First-principles data

[rev-vdW-DF2] GeH4/W(110), clean surface, coverage 0.88 per nm², reacted: split into GeH (on W) and 3 × H (on W), 3 Ge-H bonds opened: shortest bond from adsorbate Ge to surface W = 2.52 Å